Calculated properties

| compound | method | remark | bond dissociation enthalpy at 298 K [kJ mol⁻¹] |
|---|---|---|---|
| gas-phase reaction Sc(allyl)3 → Sc(allyl)2 + allyl | r2SCAN-D4//PBE0-D3(BJ) | not checked against measurements | 272.9 |